[Ta(C2O4)2(OH)2(H2O)]⁻(aq) (pentagonal bipyramidal, singlet, ligand bound by 4 carboxyl O; ligand, in any protonation state: oxalate) was studied in ωB97M-V/SMD//B3LYP-D4 with 12 explicit outer waters, where its combined IAO charge of all outer-sphere H2O molecules equals 0.00 e.
The band of the O-H stretch of hydrogen-bonded OH bonded to Ga (one mode per cell) at the reacting site after the step O-H* + O-AlMe2* → (O)2AlMe* + CH4 (earlier: AlMe3 monomer binds at O-H and loses Me as CH4) on amorphous InGaZnO4 with 6.9 OH per nm² (1.2 nm² cell) was studied in r2SCAN+rVV10 (remark: one small patch, and a learned potential made the glass; noisy force constants; the product may have lower forms), where its longitudinal Cartesian force constant between the bonded atoms equals 46.7 eV/Å².
Within transition-state theory on PBEsol with r2SCAN+rVV10's prefactor, an individual Zn atom on an uncovered AlN(10-10) substrate (remark: the same calculation in r2SCAN+rVV10 missed its lab check on barriers) is found to have a rate constant k_hop(25 °C) per path, second easiest direction of 1.4 s⁻¹, a rate constant k_hop(100 °C) per path, second easiest direction of 660 s⁻¹, a rate constant k_hop(250 °C) per path, second easiest direction of 710000 s⁻¹ and a rate constant k_hop(400 °C) per path, second easiest direction of 3.4e+07 s⁻¹.
HF attack on a Ge(SiH3)(OH)2-SiH3 cluster representing SiGe with Ge–Si bond rupture in aqueous medium (4 further explicit waters, etchant at 1 mol/L, direct path with no adduct) was studied in r2SCAN-D4/SMD//B3LYP-D4 (remark: this method missed its lab check; ωB97M-V's barriers for Ge and SiGe are far above those from measured etch rates), where its free energy of activation ΔG_act (25 °C, max. rise from reactants or any prior minimum) equals 139.5 kJ/mol and its log₁₀(k_TST/s⁻¹) per bond (25 °C, [etchant] = 1 M) equals -11.6.
Within all-electron r2SCAN ΔSCF on r2SCAN+rVV10 geometries, an I atom (bonded to C) of gaseous iodomethane (CH3I) (isolated molecule) is found to have an I 3d5/2 binding energy minus that of I bonded to H in gaseous HI of -0.85 eV.
The reaction Si-C + CH3OH → Si-OCH3 + H-C of one molecule with one Si-C bond in amorphous SiOCN with 11% H (modelled as Si40O40N18C10H14) (lowest found in a search over such bonds) was studied in r2SCAN on r2SCAN+rVV10 geometries (remark: barely checked against measurements; the glass is a bond-switching model; probably about 0.2 eV too low, to judge by coupled cluster on molecules), where its transition state energy ETS (referenced to the free gas and pristine glass) equals 0.78 eV.
the gas-phase reaction Hf(MeCp)2(CH3)2 + cyclo[OSiH2OSiH2OSiH2] → Hf(OSiH2OSiH2OSiH2(cyclo[C(CH3)CHCHCHCH]))(MeCp)(CH3)2 (second reactant: a molecular model of a siloxane ring of three Si; surface modeled: silica) was studied in ωB97X-D3(BJ), where its length of the reacting Si–O bond in the second reactant equals 1.64 angstrom, its MBO of the reacting Si–O bond in reactant 2 equals 1.11 and its Hirshfeld charge of the reacting Si atom in the second reactant equals 0.51 e.
Within r²SCAN, a nickel substitutional on aluminum (NiAl) in CuAu-ordered GaAlAs2 (an ordered alloy) is found to have a Bader charge of the Ni atom in charge state 0 of 0.38 e, a Bader charge of the Ni atom in charge state -1 of 0.37 e and a Bader charge of the Ni atom in charge state -2 of 0.20 e.
Within RPBE//r2SCAN+rVV10, the removal of one surface atom as ZrO2(g) on O-exchanged, initially bare ZrN(100) (2.4 N nm⁻² replaced) (0.84 nm² cell) (remark: not checked against measurements; an upper bound) is found to have an energy cost of removal at the easiest site found, with any ligands abstracted from the surface of 8.13 eV.
Within r2SCAN-D4//ωB97X-D3(BJ), the reactant complex of the gas-phase oxidative addition NbHCp2 + SiH2Cl2 → NbH(SiH2Cl)Cp2Cl (triplet) (remark: not checked against measurements) is found to have a relative enthalpy at 298 K (vs. separated reactants) of -15.6 kJ/mol.
Within ωB97M-V/SMD//B3LYP-D4, the oxidative attack of H2O2 on the Si–Si bond of SiF3–SiH2F (a cluster representing silicon) in water (3 further explicit waters, etchant at 1 mol/L, multistep oxidation) (remark: this method missed its lab check) is found to have a Gibbs free energy of the reactant complex relative to the separated reactants at 25 °C of 12.0 kJ/mol, a first transition-state free energy referenced to the reactants at infinite separation (silicon–oxygen bond formation, 25 °C) of 19.8 kJ/mol, a free energy of INT1 (bond still intact) relative to isolated reactants at 25 °C of 8.6 kJ/mol, a relative free energy of the second transition structure (H transfer) at 25 °C, with the sum of the isolated reactants set to zero of 14.2 kJ/mol, a Gibbs energy of the second intermediate relative to the separated reactants, with the bond intact, 25 °C of 13.4 kJ/mol and a Gibbs energy of the third transition state relative to the separated reactants (2 Si-O bonds form, Si-Si breaks, O-O breaks and H transfer, 25 °C) of 39.2 kJ/mol.
The reaction Zn* + 2 F* + 2 Htfac(g) → Zn vacancy + Zn(tfac)2(g) + 2 HF(g) (tfac = trifluoroacetylacetonate) at a top Zn atom (originally bonded to 5 F) on (110) facet of ZnF2 (1.65 nm² cell) was studied in r2SCAN+rVV10 (remark: this method missed its lab check on which materials etch), where its ΔE_overall per atom removed equals 2.86 eV.
Zn diffusion along the coincidence interface of Cu(111) with N-terminated TiN(111) (matched at 4:3 surface cells, rotated by 30°, TiN strained by -2.4% and -2.4%) was studied in r²SCAN (remark: this method missed its lab check; an idealized interface), where its segregation energy relative to the most stable site in bulk Cu (negative = favourable) equals 0.00 eV.
the surface reaction Ir(CH2CHCH2)(ads) + O(ads) → Ir(ads) + CH2CH(CH2)O(ads) on Ir(100) was studied in r2SCAN+rVV10//rev-vdW-DF2 (remark: this method puts whole depositions too far uphill), where its reaction energy relative to isolated adsorbed species, without coadsorbate interactions equals 0.24 eV.
Within PBE0-D3(BJ)/SMD//B3LYP-D4 with no outer waters, the aqueous complexation reaction [Ge(C2O4)2(OH)2]²⁻ + C2H2O4 = [Ge(C2O4)3]²⁻ + 2 H2O (ligand, in any protonation state: oxalate) (remark: not checked against measurements, and ωB97M-V/SMD's mean absolute error on binding constants is 9.3 log units) is found to have a log K at 25 °C of 8.9.
Within RPBE//rev-vdW-DF2, a SiH3N(CH3)2 adsorbate on Si-terminated Mo3Si(110) bearing 7.4 Br atoms nm⁻² (1.35 nm² cell) (remark: the same calculation in rev-vdW-DF2 missed its lab check on clean surfaces) is found to have an adsorption energy (negative values indicate binding) of 0.17 eV.
An O vacancy (charge +1; the missing O was bonded to 2 Ga and 1 Zn; nearest metals Ga at 1.6 Å, Zn at 1.8 Å, Ga at 3.1 Å, Zn at 3.3 Å and Ga at 3.5 Å) in amorphous Ga-Zn oxide (Ga:Zn = 2:1) was studied in LAK on r2SCAN geometries (remark: not checked against measurements; a learned potential made the glass; this form is never the stable one in HSE06), where its RMS field spread σB of the whole In, Ga and H EPR hyperfine pattern about its center of gravity equals 90.1 mT, its standard deviation of the full EPR spectrum due to In, Ga and H hyperfine splittings excluding the largest-contributing nucleus equals 4.1 mT and its spin participation number divided by the number of atoms in the cell (N ≈ 170) equals 0.036.
Fluorine at an interstitial site (F_{i}) in Zn4SeS3 in P-43m, no. 215 (an ordered alloy) was studied in HSE (remark: a lower state may be missing; the host's gap may be too narrow; this method missed its lab check), where its (1+/1-) charge transition level above the VBM equals 0.45 eV and its (1+/1-) charge transition level below the CBM equals 2.59 eV.
the aqueous equilibrium [Cr(C6H4O2)(H2O)4]⁺ ⇌ [Cr(C6H4O2)(OH)(H2O)3] + H⁺ (ligand, in any protonation state: catecholate) was studied in PBE0-D3(BJ)/SMD//B3LYP-D4 with no outer waters and a literature proton hydration energy (remark: the same calculation in ωB97M-V/SMD missed its lab check; the method's mean absolute error on like measurements is 4.1 log units), where its pKa (25 °C) equals 5.9.
The tungsten-aluminum pair (WHf–AlHf) in HfZrO4 (hafnium zirconate) in Pc, no. 7 (an ordered alloy, in its lowest form at each charge) was studied in HSE (remark: not checked against measurements), where its relaxation volume of the defect with charge 0 equals -7.1 Å3.
Within r²SCAN, an extra Ni atom in amorphous Si4O5N2 (charge +1, mean over cells' lowest sites) (remark: this method missed its lab check; a learned potential made the glass) is found to have a nearest-neighbor distance of Ni of 1.96 angstrom.
Al on C's site in 4H-SiC in P63mc (4H polytype, hexagonal (h) C site, charge +3, 2 unpaired electrons, Al relaxed off the site, like an interstitial beside a vacancy, no free-carrier scattering, 1e20 defects/cm³, averaged over directions) was studied in r2SCAN + T-matrix and Boltzmann transport (remark: this method missed its lab check on dopants that give free carriers; the defect's scattering is probably a little low; leaves out scattering by the defect's spin or reorientation), where its lattice thermal conductivity (T = 300 K, boundary mean free path Λb = 20 nm) equals 21.2 W/(m K), its lattice thermal conductivity (T = 300 K, boundary mean free path Λb = 100 nm) equals 40.0 W/(m K) and its lattice thermal conductivity (T = 300 K, boundary mean free path Λb = 1000 nm) equals 67.5 W/(m K).
the aqueous cleavage of the Sn-N bond of Sn(OH)3-NHSn(OH)3 (a cluster model of the oxidised surface of a nitride of Sn) by H3PO4 (3 further explicit waters, etchant at 1 mol/L, a path on which the metal first binds the new group) was studied in PBE0-D3(BJ)/SMD//B3LYP-D4 (remark: this method missed its lab check; the change with temperature is unreliable; rough, as its top isn't a saddle; the metal has fewer neighbors than in many solids, so may react far more easily than its film; the metal may hold too few waters; ωB97M-V's barriers on metals are below measured ones; forms with a further bridge, which can be much lower, were left out), where its log₁₀(k_TST/s⁻¹) per bond (80 °C, [etchant] = 1 M) equals 3.4 and its log₁₀(k_TST/s⁻¹) per bond (160 °C, [etchant] = 1 M) equals 5.2.
Within optB86b-vdW on r2SCAN geometries, interstitial Mo in TaN in P-62m (remark: not checked against measurements; may not be converged with the cell's size) is found to have a heat of solution of Mo from bulk molybdenum of 9.19 eV.